Calculated properties

DFT-r2SCAN predicts that SrGa7 (space group C2/m) has a Re(ε) at 633 nm of -14 and an imaginary permittivity ε″ at 633 nm of 38. DFT-r2SCAN gives Mg2Ag9Al4 (space group P-3m1) a Re(ε) at 633 nm of -6.2 and an imaginary permittivity ε″ at 633 nm of 17. DFT-r2SCAN gives tetragonal Co1 Mn1 Ta1 Ti1 (space group P4mm) a Re(ε) at 633 nm of 17 and an imaginary permittivity ε″ at 633 nm of 28. DFT-r2SCAN predicts that CaSc2Mg (space group P4mm) has a Re(ε) at 633 nm of -6.4 and an imaginary permittivity ε″ at 633 nm of 16. r2SCAN+rVV10 gives orthorhombic In3 Se2 (space group Fdd2) a Re(ε) at 633 nm of 4.5 and an imaginary permittivity ε″ at 633 nm of 27. DFT-r2SCAN predicts that rhombohedral Ca1 In4 Sc3 (space group R-3m) has a Re(ε) at 633 nm of 0.74 and an imaginary permittivity ε″ at 633 nm of 20. DFT-r2SCAN gives orthorhombic Ge4 Ni4 Sc1 Zr2 (space group Immm) a Re(ε) at 633 nm of 6.0 and an imaginary permittivity ε″ at 633 nm of 20. DFT-r2SCAN predicts that tetragonal Ag3 Al4 Y2 Zn1 (space group P-4m2) has a Re(ε) at 633 nm of -0.60 and an imaginary permittivity ε″ at 633 nm of 9.2. DFT-r2SCAN predicts that hexagonal Au3 Sr7 (space group P63mc) has a Re(ε) at 633 nm of -9.3 and an imaginary permittivity ε″ at 633 nm of 9.8. DFT-r2SCAN predicts that Hf4TiRh5 (space group P4/mmm) has a Re(ε) at 633 nm of -2.3 and an imaginary permittivity ε″ at 633 nm of 8.1. DFT-r2SCAN gives tetragonal Cu2 Ru1 Ta1 (space group I4/mmm) a Re(ε) at 633 nm of 15 and an imaginary permittivity ε″ at 633 nm of 29. DFT-r2SCAN gives orthorhombic Ir1 Nb2 Ta3 (space group Cmmm) a Re(ε) at 633 nm of -4.5 and an imaginary permittivity ε″ at 633 nm of 28. DFT-r2SCAN gives monoclinic Pt1 Si1 Ti1 (space group P21/m) a Re(ε) at 633 nm of 6.1 and an imaginary permittivity ε″ at 633 nm of 27. DFT-r2SCAN gives Y4NiAl (space group F-43m) a Re(ε) at 633 nm of 1.9 and an imaginary permittivity ε″ at 633 nm of 20. r2SCAN+rVV10 gives CuPt-ordered In2SbAs a Re(ε) at 633 nm of 15 and an imaginary permittivity ε″ at 633 nm of 13. DFT-r2SCAN predicts that hexagonal Co3 Mn1 (space group P-6m2) has a Re(ε) at 633 nm of -7.4 and an imaginary permittivity ε″ at 633 nm of 25. DFT-r2SCAN predicts that cubic B3 Ni10 Ti1 (space group Fm-3m) has a Re(ε) at 633 nm of -6.6 and an imaginary permittivity ε″ at 633 nm of 28. DFT-r2SCAN gives AgZn3 (space group Pmmn) a Re(ε) at 633 nm of -2.2 and an imaginary permittivity ε″ at 633 nm of 27. DFT-r2SCAN gives tetragonal Ac1 Au3 Si1 (space group I4mm) a Re(ε) at 633 nm of -18 and an imaginary permittivity ε″ at 633 nm of 15. DFT-r2SCAN gives orthorhombic Cu1 Ir2 Zn3 (space group Cmmm) a Re(ε) at 633 nm of -1.8 and an imaginary permittivity ε″ at 633 nm of 21. DFT-r2SCAN gives rhombohedral Co2 Ir3 (space group R-3m) a Re(ε) at 633 nm of -26 and an imaginary permittivity ε″ at 633 nm of 30. DFT-r2SCAN predicts that tetragonal B2 Ca2 Rh5 Sc1 (space group P4/mbm) has a Re(ε) at 633 nm of -1.7 and an imaginary permittivity ε″ at 633 nm of 17. DFT-r2SCAN predicts that rhombohedral Cu1 Mg4 Pd2 (space group R-3m) has a Re(ε) at 633 nm of -17 and an imaginary permittivity ε″ at 633 nm of 7.9. DFT-r2SCAN gives orthorhombic Ca2 Cu1 Pd2 (space group Fdd2) a Re(ε) at 633 nm of -2.8 and an imaginary permittivity ε″ at 633 nm of 11. DFT-r2SCAN gives orthorhombic Al1 Hf1 Ti4 (space group Cmmm) a Re(ε) at 633 nm of -3.2 and an imaginary permittivity ε″ at 633 nm of 22. DFT-r2SCAN gives BaAu3In (space group Cmcm) a Re(ε) at 633 nm of -12 and an imaginary permittivity ε″ at 633 nm of 18. DFT-r2SCAN predicts that tetragonal Ir4 La6 Pd1 (space group I-42m) has a Re(ε) at 633 nm of 6.3 and an imaginary permittivity ε″ at 633 nm of 22. DFT-r2SCAN gives ZrPt8Al2 (space group Immm) a Re(ε) at 633 nm of -0.25 and an imaginary permittivity ε″ at 633 nm of 26. DFT-r2SCAN gives tetragonal Ag4 Au1 Zn4 (space group I4/mmm) a Re(ε) at 633 nm of -16 and an imaginary permittivity ε″ at 633 nm of 12. DFT-r2SCAN predicts that monoclinic Ag1 In7 Mg4 (space group C2/m) has a Re(ε) at 633 nm of -38 and an imaginary permittivity ε″ at 633 nm of 23. DFT-r2SCAN predicts that orthorhombic Ca1 Y1 Zn4 (space group Immm) has a Re(ε) at 633 nm of -9.9 and an imaginary permittivity ε″ at 633 nm of 8.2. DFT-r2SCAN predicts that tetragonal Bi2 In1 Pd7 (space group I4/mmm) has a Re(ε) at 633 nm of -10 and an imaginary permittivity ε″ at 633 nm of 21.